Simulation summary

[DFT (r2SCAN)] tetragonal CsAuBr3 perovskite (I4/mmm), -0.8% biaxial strain in the (001) plane: out-of-plane strain ε_⊥ for the (001) orientation = 0.240 %
[DFT (r2SCAN)] Sc₃Cu₄ (No. 139), biaxially strained by +1.6% in the (001) plane: out-of-plane strain ε_⊥ for the (001) orientation = -1.776 %
[hybrid DFT (HSE06)] K2LiScBr6 (I4/m), -0.75% biaxial strain in the (001) plane: out-of-plane strain ε_⊥ for the (001) orientation = 0.808 %
[DFT (r2SCAN)] Y2CoPdC (P4/mmm), -1% biaxial strain in the (001) plane: out-of-plane strain ε_⊥ for the (001) orientation = 0.252 %